- diamond cubic elemental silicon, C–C defect pair (C_Si–C_Si), M_tot = 0 μ_B at q = 0, M_tot = 1 μ_B at q = -1: HSE06 (remark: the spin is unsure; may be a broken-symmetry spin state; the pair isn't bound at some charges; such energies were too low in their lab check) vertical emission energy if radiative (electron capture at charge 0) 0.51 eV, vertical photoionization energy (electron release from charge -1) 0.68 eV, vertical emission energy if radiative (hole capture at charge -1) 0.46 eV, vertical photoionization energy (hole release from charge 0) 0.63 eV
- GaN (hexagonal, P63mc) with 2.78% Cl occupancy on the N site (1.2×10²¹ cm⁻³), periodic dopants in charge state q = 0, undoped lattice parameters from r2SCAN, w/o SOC: LAK on r2SCAN geometries (remark: not checked against measurements; the Fermi level is uncertain) Fermi level above the conduction band edge 1.715 eV
- a Ga dangling bond (backed by three N) with added Cl near the interface of SiO2 on the polar faces of Al0.25Ga0.75N, 0.5 Å into the Al0.25Ga0.75N from interface 1, the metal face, (0001), of Al0.25Ga0.75N against SiO2: HISS (remark: one site in one model; the site was built around H, so may be tight; a lower structure may be missing; the passivant also bonds to other atoms; not checked against measurements) passivation reaction energy (negative if exothermic) exchanging atoms with Cl2 molecules (Fermi level at mid-gap of Al0.25Ga0.75N) -2.05 eV, passivation reaction energy (negative if exothermic) from HCl, releasing 1/2 H2 (Fermi level at mid-gap of Al0.25Ga0.75N) -1.03 eV
- amorphous In-Ga-Zn-O (In:Ga:Zn = 1:1:4), O atom (neighbours Zn at 1.97 Å (which has 3 O), Zn at 1.99 Å (4 O), In at 2.12 Å (6 O), Zn at 2.15 Å (4 O); H at 2.24 Å; 2.04 Å from the defect) at an O vacancy with one H 4.2 Å away (charge -1; as H on metal; the missing O was bonded to 4 Zn; the metals nearest to the vacant site are Zn at 1.5 Å, Zn at 1.7 Å, In at 2.1 Å, Zn at 2.7 Å and Zn at 3.3 Å): LAK ΔSCF on r2SCAN geometries (remark: not checked against measurements; a learned potential made the glass; it may ionize in a larger cell; metals trap two of the electrons, and in HSE06 such forms are almost never as stable as charge +1; without the cell's charged background, about 0.2 eV higher per unit of positive charge) core-level O 1s binding-energy shift (relative to its element's mean in the defect-free film) -0.90 eV
- hafnium zirconate (space group Pc, #7), vacancy–W defect pair (V_Hf–W_Hf), polar orthorhombic phase, Hf and Zr in alternate (001) planes, charge -3, spin 1/2, about C1 symmetry, nucleus: Zr with 7 O at 2.03 to 2.26 Å, 3.42 Å from the atom with the most spin: PBEsol on HSE06 geometries (remark: hardly checked against measurements for such a metal; the isotropic part lacks core polarization) axial ⁹¹Zr hyperfine coupling b (A∥ = a + 2b) -0.76 MHz
- β-Si₃N₄(0001) surface with 6.0 NH₂/nm² and 6.0 NH/nm², reaction N-H* + SiH2Me2 → N-SiHMe2* + H2 (first ligand exchange), 1.50 nm² supercell: HSE06-D3(BJ)//r2SCAN+rVV10 lowest unoccupied level of the slab (after the step, with any gaseous product gone, relative to vacuum) -0.77 eV
- clean Si₀.₅Ge₀.₅(001)-(2×1), coherently strained to the Si lattice constant (−2.0%), reaction Se (adatom) + Si (top layer) → Se (top layer) + Si (adatom) (an adatom's exchange into the top layer), 2.36 nm² surface cell: transition-state theory on RPBE//r2SCAN+rVV10 (remark: not checked against measurements; one random arrangement of the alloy) log10 of the rate constant of crossing the barrier in s⁻¹ (400 °C) 0.8, log10 of the rate constant of crossing the barrier in s⁻¹ (600 °C) 3.6, log10 of the rate constant of crossing the barrier in s⁻¹ (800 °C) 5.3, log10 of the rate constant of crossing the barrier in s⁻¹ (1000 °C) 6.5
- a bilayer of HfSSe (Se-Hf-S from the bottom) on HfS2 in AbC BcA stacking, sites lettered from the bottom, anions in capitals, strained to a common lattice: optB86b-vdW (remark: not checked against measurements; sensitive to the choice of valence shells) energy relative to AbC AbC stacking 25.94 meV per unit cell, interlayer spacing between the facing atomic planes 3.149 Å
- zinc-blende gallium monoarsenide (space group F4̄3m, #216), N–Ga defect pair (N_As–Ga_As), charge -1, spin 1/2, about C1 symmetry, nucleus: Ga with 1 N at 2.07 Å, 1 Ga at 2.43 Å and 2 As at 2.56 to 2.59 Å, 2.43 Å from the atom with the most spin: DD-PBE0 on HSE06 geometries (remark: the isotropic part lacks core polarization) isotropic ⁶⁹Ga hyperfine coupling a 73.2 MHz, axial ⁶⁹Ga hyperfine coupling b (A∥ = a + 2b) 9.84 MHz
- C49-TiSi₂(021), Si-terminated, with one top-plane Si replaced by Nb, axes a < c < b: rev-vdW-DF2 (remark: the real surface would probably be partly covered by its own adatoms; metastable, as the impurity lies lower away from the site) height of Nb above the clean surface's top atoms 0.25 Å, displacement of Nb from the lattice site 0.52 Å, distance from Nb to the nearest Si 2.55 Å, distance from Nb to the nearest Ti 2.68 Å, Bader charge of Nb 0.20 e, largest displacement of a host atom 0.23 Å
- polar orthorhombic (Pca21) ZrO2 with Y on 6.25% of the cation sites and W on 3.12% of the cation sites, stress-free, one quasi-random Zr29Y2WO64 cell, single domain, axis 1 the long one and 3 along the polarization as counted from fluorite: r2SCAN (remark: not checked against measurements) elastic constant C11 320 GPa, elastic constant C22 369 GPa, elastic constant C33 366 GPa, elastic constant C23 119 GPa, elastic constant C13 92 GPa, elastic constant C12 120 GPa
- monoclinic HfO₂(001) hydroxylated to 7.6 bridged OH groups/nm², Hf atom (in Cl2HHfO; bonded to O and 2 Cl, and to 3 O of the surface) of the adsorbed product of the step O-HfCl3* + H2O → O-HfCl2(OH)* + HCl (earlier: HfCl4 binds at O-H and loses Cl as HCl), coverage 0.95 × 10¹⁴ cm⁻²: r2SCAN ΔSCF on r2SCAN+rVV10 geometries (remark: its lab check passed, but had no case like this; the product may have lower forms; less sure for a transition metal in a compound) core-level Hf 4f7/2 binding-energy shift (relative to the substrate's own line) 0.50 eV, initial-state part of the Hf 4f7/2 shift (relative to the substrate's own line) 0.21 eV, final-state (screening) part of the Hf 4f7/2 shift (relative to the substrate's own line) 0.29 eV
- chlorine-assisted abstraction H₂O₂* + Cl* → OOH* + HCl* on Rh(111) precovered with 6.0 Cl per nm², surface cell area 1.01 nm²: harmonic transition-state theory on r2SCAN+rVV10//rev-vdW-DF2 (remark: the same calculation in rev-vdW-DF2 missed its lab check on clean surfaces' barriers; an adsorbed state may be short-lived; only an estimate, as no saddle converged; the slab's lower magnetic state isn't used) log10 of the forward rate constant in s⁻¹ (200 °C, per site at unit coverages) 2.1, log10 of the forward rate constant in s⁻¹ (300 °C, per site at unit coverages) 3.9, log10 of the forward rate constant in s⁻¹ (400 °C, per site at unit coverages) 5.0, log10 of the backward rate constant in s⁻¹ (300 °C, per site at unit coverages) 13.0
- rutile tin(IV) oxide, interstitial Pd (Pdᵢ), in the lowest-energy configuration along its migration path: HSE06 (remark: not checked against measurements) relaxation volume (charge +2, Fermi level at the valence band top) 13.2 Å³, relaxation volume (charge +2, Fermi level at the conduction band bottom) 30.8 Å³
- Cu2O (space group Pn-3m), vacancy of Cu, net spin 1 μB at charge 0 and 0 μB at charge -1, in a metastable form at charge 0: HSE06 (remark: such energies were too low in their lab check) vertical emission energy if radiative (electron capture at charge 0) 1.61 eV, vertical photoionization energy (electron release from charge -1) 1.77 eV, vertical emission energy if radiative (hole capture at charge -1) 0.27 eV, vertical photoionization energy (hole release from charge 0) 0.42 eV
- hafnium(IV) silicate (space group I4₁/amd, #141), Gd substituting for Hf (Gd_Hf), chemical potentials referenced to the elemental phases: rev-vdW-DF2 with HSE06 band edges (remark: the guest's 4f shell is frozen; not checked against measurements) formation energy with Fermi level in mid gap 0.81 eV, most stable charge with Fermi level in mid gap -1 e
- a-GaZnO (Ga:Zn = 1:5), Zn atom (bonded to 4 O; 3.50 Å from the defect) at an O vacancy holding two H (charge +2; as one H on metal and a hydroxyl; the missing O was bonded to 4 Zn; nearest metals Zn at 1.9 Å, Zn at 2.0 Å, Zn at 2.4 Å, Zn at 2.7 Å and Zn at 3.5 Å): r2SCAN (remark: not checked against measurements; a learned potential made the glass; without the cell's charged background, about 0.2 eV higher per unit of positive charge; with the core hole its sign may differ) initial-state Zn 1s binding-energy shift (relative to its element's mean in the defect-free film) -0.07 eV, initial-state Zn 1s binding-energy shift (relative to the same atom without the defect) 0.10 eV
- the reaction HCOOH* → HCO* + OH* on Ir(111) precovered with 1.9 hfac per nm², 1.61 nm² cell, hfac: hexafluoroacetylacetonate: harmonic transition-state theory on r2SCAN+rVV10//rev-vdW-DF2 (remark: the same calculation in rev-vdW-DF2 missed its lab check on clean surfaces' barriers) log10 of the forward rate constant in s⁻¹ (200 °C) 8.4, log10 of the forward rate constant in s⁻¹ (300 °C) 9.0, log10 of the forward rate constant in s⁻¹ (400 °C) 9.4
- hydroxylated α-Al₂O₃(0001) surface with 15.3 bridging OH groups per nm², F atom (in a molecule with no bond to the surface; bonded to Cl) of intact adsorbed ClF3, coverage 0.73 × 10¹⁴ cm⁻²: PBEsol ΔSCF on r2SCAN+rVV10 geometries (remark: not checked against measurements; less sure, as electrons probably drifted into a level that the hole pulls down; a charge-transfer final state, so the main line may lie higher) core-level F 1s binding-energy shift (relative to F bonded to Cl in gaseous ClF3, 1.61 Å from its heavy neighbour) -5.18 eV
- zinc blende AlN with Sr on 12.5% of the cation sites and Si on 12.5% of the cation sites, stress-free, one quasi-random Al36Sr6Si6N48 cell: r2SCAN+rVV10 effective coordination number of N 3.4, mean bond length of N 1.881 Å
- bilayer of GaSe-type In2SeTe (Se-In-In-Te from the bottom) sliding from AbbA BccB to AbbA CaaC stacking, stacking listed bottom to top, anions in uppercase: r2SCAN+rVV10 (remark: not checked against measurements) sliding barrier (out of AbbA CaaC stacking) 18.76 meV per unit cell, peak interlayer shear stress (out of AbbA BccB stacking) 306 MPa
- α-cristobalite SiO2(101) with 4.9 single silanols per nm², band of the torsion of OH bonded to Si (one mode per cell) at the reacting site after the step O-HfI3* + H → O-HfI2* + HI (earlier: HfI4 binds at O-H and loses I as HI), 1.6 nm² cell: rev-vdW-DF2 (remark: not checked against measurements; the product may have lower forms) infrared intensity (per cell, field normal to the surface) 0.9 km/mol
- clean (0001) surface of cobalt, Cl atom (bonded to 3 Co of the surface; one of 4 alike) of reacted SnCl4 (split into Sn (on Co) and 4 × Cl (on Co)), coverage 1.19 × 10¹⁴ cm⁻²: PBEsol ΔSCF on r2SCAN+rVV10 geometries (remark: its lab check passed, but had no case like this; other products may be lower) core-level Cl 2p3/2 binding energy (from the Fermi level, calibrated to one measured line) 198.70 eV
- the reaction CH3CH2I* → CH2CH2I* + H* on Mo(110) precovered with 1.1 PhMe per nm², 1.75 nm² cell: r2SCAN+rVV10//rev-vdW-DF2 (remark: the same calculation in rev-vdW-DF2 missed its lab check on clean surfaces' barriers; an adsorbed state may be short-lived; the path may rise further; only an estimate, as no saddle converged; further bonds break past the saddle) reverse activation barrier from the separately adsorbed products 0.03 eV
- a-InZnO (In:Zn = 1:1), In atom (bonded to 5 O; 2.47 Å from the defect) at an O vacancy holding two H (charge +2; as one H on metal and a hydroxyl; the missing O was bonded to 2 In and 2 Zn; nearest metals Zn at 1.9 Å, In at 2.1 Å, Zn at 2.6 Å, In at 3.0 Å and In at 3.6 Å): r2SCAN (remark: not checked against measurements; a learned potential made the glass; without the cell's charged background, about 0.2 eV higher per unit of positive charge; with the core hole its sign may differ) initial-state In 1s binding-energy shift (relative to its element's mean in the defect-free film) 0.00 eV, initial-state In 1s binding-energy shift (relative to the same atom without the defect) 0.17 eV
- gaseous AlMe2(OSiMe3), name: dimethyl(trimethylsiloxo)aluminium: G0W0@ωB97X-D3(BJ)//ωB97X-D3(BJ) (remark: not checked against measurements) binding energy of occupied level 2 (counted from the highest, with levels of like energy grouped) 10.4 eV, binding energy of occupied level 3 (counted from the highest, with levels of like energy grouped) 10.5 eV, binding energy of occupied level 4 (counted from the highest, with levels of like energy grouped) 11.9 eV, binding energy of occupied level 5 (counted from the highest, with levels of like energy grouped) 12.3 eV, binding energy of occupied level 6 (counted from the highest, with levels of like energy grouped) 13.5 eV, binding energy of occupied level 7 (counted from the highest, with levels of like energy grouped) 13.8 eV
- 1T-HfS2 (space group P-3m1), Re on Hf's site, with chemical potentials relative to the elements of 0 eV for Re and 0 eV for Hf: r2SCAN+rVV10 with HSE06 band edges (remark: the defect may not keep this charge in a larger cell; not checked against measurements) formation energy with Fermi level at valence band top (charge +3) 4.69 eV
- wurtzite-structure Zn₀.₆₇Mg₀.₃₃O with 8.33% cation-site occupancy by scandium and 4.17% charge-compensating metal-site vacancies, fully relaxed, one Zn₂₆Mg₁₆Sc₄O₄₈ SQS, lowest unconstrained polarization switching pathway found for 48 f.u.: r2SCAN+rVV10 volume per cation site (at the transition state) 23.49 Å³, c/a ratio (at the transition state) 1.504, calculated band gap (at the transition state) 2.06 eV
- reaction Ru(acac)2(CO)2* → Ru(acac)2(CO)* + CO* on Al-terminated RuAl(100) precovered with 4.3 C2H5 per nm², 1.61 nm² cell, acac: acetylacetonate: optB88-vdW//rev-vdW-DF2 (remark: the same calculation in rev-vdW-DF2 missed its lab check on clean surfaces' barriers) activation barrier from the adsorbed reactant 2.19 eV, energy of the transition state relative to the gas-phase reactant 0.22 eV
- zinc-blende gallium monophosphide, Cr substituting for Ga (Cr_Ga), charge -2, spin 5/2, about Td symmetry, nucleus: P with 3 Ga at 2.31 Å and 1 Cr at 2.40 Å, 2.4 Å from the atom with the most spin, mean of 4 alike: PBEsol on HSE06 geometries net spin on the atom (in its Voronoi cell) 0.063 electrons
- a-InZnO (In:Zn = 1:2), Zn atom (with a share of the trapped electrons; neighbours O at 1.95, 2.01 and 2.07 Å; nearest metal Zn at 2.53 Å; 1.65 Å from the defect) at an O vacancy (charge 0; the missing O was bonded to 1 In and 3 Zn; nearest metals Zn at 1.5 Å, Zn at 1.7 Å, Zn at 1.8 Å, In at 2.8 Å and In at 2.9 Å): HSE06 ΔSCF on r2SCAN geometries (remark: not checked against measurements; a learned potential made the glass) core-level Zn 2p binding-energy shift (relative to its element's mean in the defect-free film) 0.09 eV
- monolayer MoS2, with one top S in 16 missing, reaction TiCl4 → TiCl3* + Cl* (dissociative adsorption), 1.40 nm² cell: transition-state theory on RPBE//r2SCAN+rVV10 (remark: r2SCAN+rVV10 missed its lab check on barriers; a spin crossing wasn't calculated; the saddle may be that of another motion) log10 of the rate of crossing the barrier in s⁻¹ (from the gas at 1 Torr, per free site, 100 °C) -25.6, log10 of the rate of crossing the barrier in s⁻¹ (from the gas at 1 Torr, per free site, 200 °C) -20.1, log10 of the rate of crossing the barrier in s⁻¹ (from the gas at 1 Torr, per free site, 300 °C) -16.4, log10 of the rate of crossing the barrier in s⁻¹ (from the gas at 1 Torr, per free site, 400 °C) -13.9